{"formula": "trigonal Co₄H", "sg": "P3̄m1, no. 164", "xc": "r2SCAN+DMFT at 600 K with a fixed double counting, paramagnetic, from the conductivity under 0.5 eV", "plasma energy ħω_p from σ1(ω) below 0.5 eV in dynamical mean-field theory [eV]": 5.91}
{"formula": "Pb4Bi", "sg": "R-3m", "xc": "r2SCAN, intrinsic part, bands filled at 300 K", "unconventional spin Hall conductivity (r²SCAN, spin polarisation along the spin flow) [ħ/e S/cm]": 17, "intrinsic spin Hall conductivity calculated with r²SCAN [ħ/e S/cm]": 95}
{"formula": "orthorhombic Ga₈GeO₁₄ (001) surface", "sg": "Pmc2₁, no. 26", "xc": "r²SCAN", "remark": "perhaps lowered by a distortion", "γ_surf [J/m²]": 1.05}
{"formula": "tetragonal Y₄ThN₅", "sg": "I4/m, no. 87", "xc": "r²SCAN", "volume [Å3/atom]": 15.2}